Compound & System & Functional & Remark & (+2/+1) charge transition level above the VBM of 4H-SiC [eV] & (+1/0) charge transition level above the VBM of 4H-SiC [eV] & (0/-2) charge transition level above the VBM of 4H-SiC [eV] \\
\hline
C vacancy near the interface of nitrided SiO$_{2}$ on the polar faces of 4H-SiC & 3.8 Å into the 4H-SiC from interface 1, the Si face, (0001), of 4H-SiC against nitrided SiO2, at a site bonded to 4 Si & HISS & one site in one model; the same calculation in HSE06 missed its lab check & 1.80 & 1.95 & 2.98 \\